Simulation summary

[r²SCAN+rVV10] a-N36C35Si29 (ρ = 2.783 g/cm³) (remark: a learned potential made the glass; this method failed its lab check; its conductivities tend to be low): Allen-Feldman thermal conductivity (600 K) = 1.67 W/(m K)
[r²SCAN+rVV10] a-(La2O3)0.303(TiO2)0.485(Ta2O5)0.212 (remark: a learned potential made the glass; this method failed its lab check; its conductivities tend to be low): Allen-Feldman thermal conductivity (600 K) = 0.847 W/(m K)
[r²SCAN+rVV10] a-(HfO2)0.824(Y2O3)0.176 (remark: a learned potential made the glass; this method failed its lab check; its conductivities tend to be low): Allen-Feldman thermal conductivity (600 K) = 0.990 W/(m K)
[r²SCAN+rVV10] a-Sb23Te39Se38 (at.%) (remark: a learned potential made the glass; this method failed its lab check; its conductivities tend to be low): Allen-Feldman thermal conductivity (600 K) = 0.152 W/(m K)
[r²SCAN+rVV10] a-B48C13N39 (at.%, ρ = 3.109 g/cm³) (remark: a learned potential made the glass; the glass is under strong stress; this method failed its lab check; its conductivities tend to be low): Allen-Feldman thermal conductivity (600 K) = 3.28 W/(m K)
[r²SCAN+rVV10] a-(Al2O3)0.639(TiO2)0.361 (remark: a learned potential made the glass; this method failed its lab check; its conductivities tend to be low): Allen-Feldman thermal conductivity (100 K) = 0.547 W/(m K), Allen-Feldman thermal conductivity (150 K) = 0.863 W/(m K), Allen-Feldman thermal conductivity (200 K) = 1.11 W/(m K), Allen-Feldman thermal conductivity (250 K) = 1.29 W/(m K), Allen-Feldman thermal conductivity (400 K) = 1.59 W/(m K), Allen-Feldman thermal conductivity (500 K) = 1.69 W/(m K)
[r²SCAN+rVV10] a-(Al2O3)0.587(SrO)0.238(ZrO2)0.175 (remark: a learned potential made the glass; this method failed its lab check; its conductivities tend to be low): Allen-Feldman thermal conductivity (100 K) = 0.451 W/(m K), Allen-Feldman thermal conductivity (150 K) = 0.667 W/(m K), Allen-Feldman thermal conductivity (200 K) = 0.827 W/(m K), Allen-Feldman thermal conductivity (250 K) = 0.944 W/(m K), Allen-Feldman thermal conductivity (400 K) = 1.14 W/(m K), Allen-Feldman thermal conductivity (500 K) = 1.21 W/(m K)
[r²SCAN+rVV10] a-Si62C38 (ρ = 2.555 g/cm³) (remark: a learned potential made the glass; this method failed its lab check; its conductivities tend to be low): Allen-Feldman thermal conductivity (100 K) = 0.436 W/(m K), Allen-Feldman thermal conductivity (150 K) = 0.656 W/(m K), Allen-Feldman thermal conductivity (200 K) = 0.801 W/(m K), Allen-Feldman thermal conductivity (250 K) = 0.895 W/(m K), Allen-Feldman thermal conductivity (400 K) = 1.03 W/(m K), Allen-Feldman thermal conductivity (500 K) = 1.07 W/(m K)
[r²SCAN+rVV10] a-Si0.81Al0.19O0.76N0.76 (remark: a learned potential made the glass; this method failed its lab check; its conductivities tend to be low): Allen-Feldman thermal conductivity (100 K) = 0.470 W/(m K), Allen-Feldman thermal conductivity (150 K) = 0.733 W/(m K), Allen-Feldman thermal conductivity (200 K) = 0.932 W/(m K), Allen-Feldman thermal conductivity (250 K) = 1.08 W/(m K), Allen-Feldman thermal conductivity (400 K) = 1.35 W/(m K), Allen-Feldman thermal conductivity (500 K) = 1.44 W/(m K)
[r²SCAN+rVV10] a-ZrO2-HfO2 (molar ratio 87:13) (remark: a learned potential made the glass; this method failed its lab check; its conductivities tend to be low): Allen-Feldman thermal conductivity (100 K) = 0.499 W/(m K), Allen-Feldman thermal conductivity (150 K) = 0.715 W/(m K), Allen-Feldman thermal conductivity (200 K) = 0.868 W/(m K), Allen-Feldman thermal conductivity (250 K) = 0.975 W/(m K), Allen-Feldman thermal conductivity (400 K) = 1.14 W/(m K), Allen-Feldman thermal conductivity (500 K) = 1.19 W/(m K)
[r²SCAN+rVV10] a-Al0.73La0.27O0.64N0.57 (remark: a learned potential made the glass; this method failed its lab check; its conductivities tend to be low): Allen-Feldman thermal conductivity (600 K) = 1.09 W/(m K)
[r²SCAN+rVV10] a-(Al2O3)0.361(SiO2)0.639 (remark: a learned potential made the glass; this method failed its lab check; its conductivities tend to be low): Allen-Feldman thermal conductivity (100 K) = 0.479 W/(m K), Allen-Feldman thermal conductivity (150 K) = 0.698 W/(m K), Allen-Feldman thermal conductivity (200 K) = 0.857 W/(m K), Allen-Feldman thermal conductivity (250 K) = 0.973 W/(m K), Allen-Feldman thermal conductivity (400 K) = 1.17 W/(m K), Allen-Feldman thermal conductivity (500 K) = 1.24 W/(m K)
[r²SCAN+rVV10] a-Si46N34C20 (ρ = 2.736 g/cm³) (remark: a learned potential made the glass; the glass is under strong stress; this method failed its lab check; its conductivities tend to be low): Allen-Feldman thermal conductivity (100 K) = 0.512 W/(m K), Allen-Feldman thermal conductivity (150 K) = 0.821 W/(m K), Allen-Feldman thermal conductivity (200 K) = 1.05 W/(m K), Allen-Feldman thermal conductivity (250 K) = 1.22 W/(m K), Allen-Feldman thermal conductivity (400 K) = 1.51 W/(m K), Allen-Feldman thermal conductivity (500 K) = 1.60 W/(m K)
[r²SCAN+rVV10] amorphous C52H48 at 1.716 g/cm³ (remark: a learned potential made the glass; this method failed its lab check; its conductivities tend to be low): Allen-Feldman thermal conductivity (600 K) = 1.21 W/(m K)
[r²SCAN+rVV10] a-Ga13Se87 (at.%) (remark: a learned potential made the glass; this method failed its lab check; its conductivities tend to be low): Allen-Feldman thermal conductivity (600 K) = 0.147 W/(m K)
[r²SCAN+rVV10] a-(Ta2O5)0.442(HfO2)0.45(Al2O3)0.109 (remark: a learned potential made the glass; this method failed its lab check; its conductivities tend to be low): Allen-Feldman thermal conductivity (100 K) = 0.358 W/(m K), Allen-Feldman thermal conductivity (150 K) = 0.486 W/(m K), Allen-Feldman thermal conductivity (200 K) = 0.582 W/(m K), Allen-Feldman thermal conductivity (250 K) = 0.654 W/(m K), Allen-Feldman thermal conductivity (400 K) = 0.779 W/(m K), Allen-Feldman thermal conductivity (500 K) = 0.821 W/(m K)
[r²SCAN+rVV10] a-Si0.66Zr0.19La0.15O1.06N0.57 (remark: a learned potential made the glass; this method failed its lab check; its conductivities tend to be low): Allen-Feldman thermal conductivity (100 K) = 0.367 W/(m K), Allen-Feldman thermal conductivity (150 K) = 0.526 W/(m K), Allen-Feldman thermal conductivity (200 K) = 0.643 W/(m K), Allen-Feldman thermal conductivity (250 K) = 0.730 W/(m K), Allen-Feldman thermal conductivity (400 K) = 0.884 W/(m K), Allen-Feldman thermal conductivity (500 K) = 0.939 W/(m K)
[r²SCAN+rVV10] a-(TiO2)0.497(SiO2)0.373(Ta2O5)0.13 (remark: a learned potential made the glass; this method failed its lab check; its conductivities tend to be low): Allen-Feldman thermal conductivity (600 K) = 0.941 W/(m K)
[r²SCAN+rVV10] a-(In2O3)0.301(SnO2)0.529(Al2O3)0.169 (remark: a learned potential made the glass; this method failed its lab check; its conductivities tend to be low): Allen-Feldman thermal conductivity (600 K) = 0.910 W/(m K)
[r²SCAN+rVV10] a-(TiO2)0.442(ZrO2)0.395(Ta2O5)0.163 (remark: a learned potential made the glass; this method failed its lab check; its conductivities tend to be low): Allen-Feldman thermal conductivity (100 K) = 0.418 W/(m K), Allen-Feldman thermal conductivity (150 K) = 0.595 W/(m K), Allen-Feldman thermal conductivity (200 K) = 0.726 W/(m K), Allen-Feldman thermal conductivity (250 K) = 0.823 W/(m K), Allen-Feldman thermal conductivity (400 K) = 0.983 W/(m K), Allen-Feldman thermal conductivity (500 K) = 1.03 W/(m K)
[r²SCAN+rVV10] a-As13Se58S29 (at.%) (remark: a learned potential made the glass; this method failed its lab check; its conductivities tend to be low): Allen-Feldman thermal conductivity (100 K) = 0.121 W/(m K), Allen-Feldman thermal conductivity (150 K) = 0.127 W/(m K), Allen-Feldman thermal conductivity (200 K) = 0.129 W/(m K), Allen-Feldman thermal conductivity (250 K) = 0.130 W/(m K), Allen-Feldman thermal conductivity (400 K) = 0.131 W/(m K), Allen-Feldman thermal conductivity (500 K) = 0.131 W/(m K)
[r²SCAN+rVV10] a-Ge49Sb12Se39 (at.%) (remark: a learned potential made the glass; this method failed its lab check; its conductivities tend to be low): Allen-Feldman thermal conductivity (100 K) = 0.181 W/(m K), Allen-Feldman thermal conductivity (150 K) = 0.194 W/(m K), Allen-Feldman thermal conductivity (200 K) = 0.200 W/(m K), Allen-Feldman thermal conductivity (250 K) = 0.202 W/(m K), Allen-Feldman thermal conductivity (400 K) = 0.205 W/(m K), Allen-Feldman thermal conductivity (500 K) = 0.206 W/(m K)
[r²SCAN+rVV10] amorphous Si77B12Zr11 oxide (remark: a learned potential made the glass; this method failed its lab check; its conductivities tend to be low): Allen-Feldman thermal conductivity (600 K) = 0.981 W/(m K)
[r²SCAN+rVV10] a-Sn13Ge48Te23Se16 (at.%) (remark: a learned potential made the glass; this method failed its lab check; its conductivities tend to be low): Allen-Feldman thermal conductivity (100 K) = 0.177 W/(m K), Allen-Feldman thermal conductivity (150 K) = 0.189 W/(m K), Allen-Feldman thermal conductivity (200 K) = 0.193 W/(m K), Allen-Feldman thermal conductivity (250 K) = 0.195 W/(m K), Allen-Feldman thermal conductivity (400 K) = 0.198 W/(m K), Allen-Feldman thermal conductivity (500 K) = 0.198 W/(m K)